{"compound": "clean Si(001)-2×1, strained by −3.0% in its plane", "system": "reaction SiH2Cl2(g) → SiHCl2* + H* (dissociative adsorption) at the two atoms of one dimer (bare Si and bare Si), 2.22 nm² cell", "method": "r2SCAN+rVV10", "remark": "this method missed its lab check on barriers", "energy barrier measured from the adsorbed state [eV]": 0.25, "apparent barrier referenced to separated reactants [eV]": -0.21, "activation energy for the back reaction [eV]": 2.12, "overall energy barrier (largest rise from any state to a later one) [eV]": 0.25}
{"compound": "CH₃CH₂C(O)CHCCHC* + O* -> CH₃CH₂C(O)CHCCC* + OH* on Ir (211)", "method": "r2SCAN+rVV10//rev-vdW-DF2", "remark": "not checked against measurements", "ΔE_rxn (species adsorbed separately) [eV]": 0.51}
{"compound": "the gas-phase abstraction Rh(C2H4)2(acac) + OH → Rh(CH3C(O)CHC(CH2)O)(C2H4)2 + H2O", "system": "acac: acetylacetonate", "method": "PBE0-D3(BJ)//ωB97X-D3(BJ)", "remark": "the same calculation in ωB97M-V missed its lab check on transition metals' reaction enthalpies", "enthalpy of reaction at 298 K [kJ/mol]": -98.5}
{"compound": "bare Mo(110)", "system": "C atom (bonded to 3 H and Ga, and to Mo of the surface; one of 3 alike) of intact adsorbed GaMe3, coverage 0.89 per nm²", "method": "PBEsol ΔSCF on r2SCAN+rVV10 geometries", "remark": "not checked against measurements; at best metastable, as a reacted form is lower", "C 1s core-level shift (CLS) referenced to C with 3 H and one Ga as bonded neighbors in the free TMGa molecule, corrected by adding the work function of the adsorbate-free surface [eV]": -1.29}
{"compound": "aqueous cleavage of the Si-O bond of Si(OH)-O at a bridgehead of the cage Si(OSiH2O)3SiH (a cluster model of SiO2) by OH⁻", "system": "3 additional explicit H₂O, etchant at 1 mol L⁻¹, associative reaction path", "method": "B3LYP-D4/C-PCM", "remark": "this method missed its lab check", "Gibbs free energy increase at 25 °C between the two points that define the ωB97M-V barrier [kJ/mol]": 76.2}
{"compound": "CH₃CH₂O* on Ru(0001) with C5H5 preadsorbed at 1.9 nm⁻²", "system": "A = 1.59 nm²", "method": "rev-vdW-DF2", "net charge of the adsorbed species by Bader analysis [e]": -0.52, "adsorption-induced work function shift Δφ [eV]": -0.21, "highest harmonic vibrational frequency of the adsorbate [cm-1]": 3004}
{"compound": "cleavage of the SiHF–F bond in gas-phase SiHF₂", "method": "B2GP-PLYP-D3(BJ)//ωB97X-D3(BJ)", "remark": "not checked against measurements", "ΔE_diss(0 K) [eV]": 5.24}
{"compound": "a-HfO₂-coated a-SiO₂", "system": "O atom (bonded to 3 Hf at 2.02 to 2.40 Å; 3.8 Å from the defect's centre; 4.3 Å into the amorphous HfO2 from the interface) at a regular Hf atom (as a self-trapping site) (charge -1; spin moment 1 μB; 2.0 Å into the amorphous HfO2 from the interface) in a stack", "method": "PBEsol ΔSCF on HSE06 geometries", "remark": "atoms' shifts narrowly missed their lab check; one small model of the interface; includes a wider rearrangement of the stack", "initial-state part of the defect-induced O 1s BE shift (same atom, with vs. without the defect) [eV]": -0.18, "ΔEB^final(O 1s), screening term only, vs. the same atom without the defect [eV]": -0.02}
{"compound": "Mg-doped Cu(100) with 0.25 ML Mg substituted in the surface layer", "method": "RPBE", "remark": "the added element's arrangement is assumed", "work function φ [eV]": 3.83}
{"compound": "the gas-phase reaction GaMe2(iPr) → GaHMe2 + propene", "method": "ωB97M(2)//PBE0-D3(BJ)", "remark": "the same calculation in ωB97M-V missed its lab check", "Δ‡H at 298 K (one step) [kJ/mol]": 147.6}
{"compound": "vanadium mononitride (VN)", "space_group": "P-6m2", "system": "H bound to the V vacancy, H at a site neighboring 1 N", "method": "r2SCAN+rVV10 on rescaled r2SCAN geometries", "remark": "not checked against measurements", "interstitial H–vacancy binding energy without zero-point correction (positive = attractive) [eV]": 0.53, "Eb(H–vacancy) for interstitial H (positive = bound, incl. r²SCAN ZPE) [eV]": 0.55}
{"compound": "amorphous SiO2 with 4.1 OH per nm²", "system": "Zr atom (in C12H34N4Zr; bonded to 4 N, and to O of the surface) of reacted Zr(NEtMe)4 (turned into C12H34N4Zr (with H2 from the slab, on O)), coverage 0.69 per nm²", "method": "r2SCAN ΔSCF on r2SCAN+rVV10 geometries", "remark": "its lab check passed, but had no case like this; one small patch, and a learned potential made the glass; the surface is metastable, as it has a lower form; its calibration, in a metal, may not carry over; other products may be lower; less sure for a transition metal in a compound", "Zr 3d5/2 XPS peak position on a binding-energy scale zeroed at the adsorbate-free surface's vacuum level and calibrated with one measured line [eV]": 187.03}